{"formula": "Ca2SnZrO6", "sg": "Fm-3m", "case": "at 20 GPa", "xc": "rigid-ion Morse (force field)", "remark": "without LO-TO splitting", "highest-frequency Γ mode without LO–TO splitting [1/cm]": 1159}
{"formula": "L12 NbRu3", "sg": "Pm-3m", "case": "at 10 GPa", "xc": "rVV10", "remark": "without LO-TO splitting", "highest-frequency Γ mode without LO–TO splitting [1/cm]": 225}
{"formula": "LuTaO4", "sg": "P-4m2", "xc": "DFT (PBE)", "remark": "without LO-TO splitting", "highest-frequency Γ mode without LO–TO splitting [1/cm]": 648}
{"formula": "Zr2SrBaO6", "sg": "Amm2", "xc": "rigid-ion Morse (force field)", "remark": "doubtful; without LO-TO splitting", "highest-frequency Γ mode without LO–TO splitting [1/cm]": 871}
{"formula": "CuPt-ordered In0.5Ga0.5Sb", "case": "-2% uniaxial strain along [11-20]", "xc": "DFT (PBEsol)", "remark": "without LO-TO splitting", "highest-frequency Γ mode without LO–TO splitting [1/cm]": 207}
{"formula": "V2MnNiO7", "sg": "C2", "xc": "SevenNet-l3i5 (machine-learned potential)", "remark": "without LO-TO splitting", "highest-frequency Γ mode without LO–TO splitting [1/cm]": 842}
{"formula": "AgMo3", "sg": "P2/m", "xc": "PET-MAD-S 1.6 (machine-learned potential)", "remark": "without LO-TO splitting", "highest-frequency Γ mode without LO–TO splitting [1/cm]": 254}
{"formula": "Nb3GeO8", "sg": "P4/mmm", "xc": "DFT (PBE)", "remark": "without LO-TO splitting", "highest-frequency Γ mode without LO–TO splitting [1/cm]": 621}
{"formula": "VNb4C2N3", "sg": "P-6m2", "xc": "MACE-MPA-0 (machine-learned potential)", "remark": "without LO-TO splitting", "highest-frequency Γ mode without LO–TO splitting [1/cm]": 598}
{"formula": "AlIn2P2Sb", "sg": "Imm2", "case": "+0.75% biaxial strain in the (100) plane", "xc": "DFT (PBEsol)", "remark": "without LO-TO splitting", "highest-frequency Γ mode without LO–TO splitting [1/cm]": 365}
{"formula": "VNb", "sg": "Cmmm", "xc": "DFT (PBEsol)", "remark": "without LO-TO splitting", "highest-frequency Γ mode without LO–TO splitting [1/cm]": 228}
{"formula": "AlGaNP", "sg": "P3m1", "case": "-2% biaxial strain in the (10-10) plane", "xc": "DFT (PBEsol)", "remark": "without LO-TO splitting", "highest-frequency Γ mode without LO–TO splitting [1/cm]": 692}
{"formula": "TaWSi4", "sg": "Cmmm", "case": "-1.5% uniaxial strain along [001]", "xc": "DFT (PBEsol)", "remark": "without LO-TO splitting", "highest-frequency Γ mode without LO–TO splitting [1/cm]": 406}
{"formula": "Cu3Au3Sn2", "sg": "Amm2", "xc": "PET-OMat-S (machine-learned potential)", "remark": "without LO-TO splitting", "highest-frequency Γ mode without LO–TO splitting [1/cm]": 172}
{"formula": "ZrRu2CaO6", "sg": "R32", "xc": "MACE-MPA-0 (machine-learned potential)", "remark": "without LO-TO splitting", "highest-frequency Γ mode without LO–TO splitting [1/cm]": 591}
{"formula": "InGaAsSb", "sg": "R3m", "xc": "DFT-LDA", "remark": "without LO-TO splitting", "highest-frequency Γ mode without LO–TO splitting [1/cm]": 250}